Computed values

Task: estimate the MACE-MPA-0 (machine-learned potential) result for W substituting for Sc in ScZrRh2 [P4/mmm] (1 in 8).
Answer: substitutional energy 3.04 eV

Q: What does HSE12 give for Au$_5$Zn$_2$(001) surface [#15] (thickness t = 7.3 Å) (remark: doubtful)?
A: The near-Fermi-level density of states (DOS, window half-width ≈ 0.2 eV) is 0.239 states/eV per atom.